DFT results

| Formula | Symmetry | Case | Method | Remark | Result |
|---|---|---|---|---|---|
| hydroxylated w-ZnO(0001) with a bridging OH coverage of 5.6 nm⁻² | - | surface Zn atom (bonded to 4 O; 1.3 Å below the adsorbate-free surface's top heavy atom; one of 3 alike) beside intact adsorbed Hf(NMe2)4, coverage 0.92 per nm² | r2SCAN on r2SCAN+rVV10 geometries | the slab has an unscreened polarization field; a bond of the surface opens; less sure, as electrons probably drifted into a level that the hole pulls down | Bader charge of Zn with the core hole (hole charge included) 1.86 e |
| cobalt disilicide | Fm-3m | Zn(i) diffusion | r²SCAN | - | QTAIM (Bader) net atomic charge of Zn at the saddle point 0.30 e; μ(Zn) at the transition state 0 μ_B; saddle-point relaxation volume 18.3 Å^3; shortest Zn-Co interatomic distance at the saddle point 2.37 Å; shortest Zn-Si interatomic distance at the saddle point 2.42 Å |
| zinc-blende ZnSe | - | N(Se), charge -1 | r²SCAN | - | ⟨q_Bader⟩ over 4 Zn atoms at 2.0 Å from the defect centre 0.92 e; ⟨q_Bader⟩ over 11 Se atoms at 3.9 Å from the defect centre -0.82 e |
| wurtzite GaN | P63mc | B on Ga's site next to Zn on Ga's site, charge -1, atom: Zn with 4 N at 2.01 to 2.08 Å, part of the defect | r²SCAN | - | Zn Bader charge q (ground state) 1.09 e |
| an extra Zn atom in amorphous W39Si23N38 | - | relaxed from the largest voids, mean over sites | r²SCAN | a learned potential made the glass | Bader charge of Zn at the saddle point of the lowest-barrier hop 0.55 e; atoms-in-molecules (AIM) volume of Zn at the saddle of the easiest diffusion jump 12.2 Å^3; local moment on the Zn atom at the top of the lowest migration barrier 0 μ_B; nearest-neighbour distance of Zn at the saddle point of the lowest-barrier hop 2.03 Å |
| bare Si0.5Ge0.5(100), with buckled dimers (p(2×2)) | - | Zn atom (in C2H5Zn; bonded to C, and to Ge of the surface) of reacted ZnEt2 (split into C2H5Zn (on Ge) and C2H5 (on Si)), coverage 0.82 per nm² | r2SCAN on r2SCAN+rVV10 geometries | one random arrangement of the alloy; other products may be lower | ground-state q_Bader(Zn) 0.55 e; Bader charge of Zn with the core hole (hole charge included) 0.89 e; ΔN_Bader of the adsorbate (core-hole state minus ground state, overestimates charge transfer) 0.50 |